Simulation summary

## H2O adsorbed on amorphous Ta2O5 with 4.7 OH per nm², coverage 0.79 per nm², intact
ωB97M-V//r2SCAN+rVV10 results
remark: not checked against measurements; one small patch, and a learned potential made the glass; the surface is metastable, as it has a lower form
adsorption energy (negative if bound): -0.81 eV

## NH3 adsorbed on bare Al(111), coverage 0.91 per nm², intact
vdW-DF2 results
remark: the same calculation in r2SCAN+rVV10 missed its lab check
adsorption energy (negative if bound): -0.50 eV